As2BaNiZn in I-4m2; SevenNet-l3i5 (machine-learned potential); volume: 21.4 Å³/atom
MnCo2Ge in Fm-3m; DFT-r2SCAN; volume: 11.5 Å³/atom
AuBaGe2In in I4mm; OFR2; volume: 24.0 Å³/atom
CaN4SrTi2 in P4mm; DFT-PBEsol; volume: 13.7 Å³/atom
CoMo2Rh in Pmmm, +3.6% uniaxial strain along [001]; PET-MAD-S 1.6 (machine-learned potential); volume: 13.9 Å³/atom
AgSnSr2 in C2; DFT-PBEsol; volume: 32.0 Å³/atom
BiAsSe2Te in P21/m, at 3 GPa; vdW-DF2; volume: 29.8 Å³/atom
AgAl6Ti in P4/mmm; EAM (force field); volume: 16.9 Å³/atom
C3Nb2Zr2 in R3m; DFT-PBEsol; volume: 13.3 Å³/atom
C2CuHf4S in P-6m2; MACE-MPA-0 (machine-learned potential); volume: 15.3 Å³/atom
Hg2CuSbS4 in I-42m; PET-OMAD-S (machine-learned potential); volume: 24.0 Å³/atom
Ca2Al2Se5 in P-3m1; HSE06+D3; volume: 26.0 Å³/atom
CaClHS in P63mc; r2SCAN+rVV10; volume: 22.8 Å³/atom
NbWSSe3 in P3m1, +1.6% biaxial strain in the (0001) plane; GFN1-xTB (tight binding) (remark: doubtful: it relaxed to a cell whose proportions differ from the given one's by over 8%); volume: 18.3 Å³/atom
AlNi3 in Fm-3m; DFT-HSE06; volume: 11.0 Å³/atom
SrCaNI in P63mc; r2SCAN+D4; volume: 24.6 Å³/atom
CsSe2Y in P-3m1; DFT-r2SCAN; volume: 32.9 Å³/atom
LiCu2VSe4 in P-42m; r2SCAN+SOC; volume: 23.8 Å³/atom
AsRbSn in R3m; rMS-RPBEl; volume: 35.5 Å³/atom
Ce2N2S in P-3m1; PET-OMat-S (machine-learned potential); volume: 17.9 Å³/atom
Ag4Sn2Se3STe2 in P1; DFT-r2SCAN; volume: 29.1 Å³/atom
Ag2Al4CuIr in P3m1, +0.8% uniaxial strain along [11-20]; DFT-r2SCAN; volume: 15.7 Å³/atom
HfHg3N6Ti2 in C2/m; mBEEF; volume: 13.7 Å³/atom
Zn4SnGeO8 in C2/m; r2SCAN+D3(BJ); volume: 11.0 Å³/atom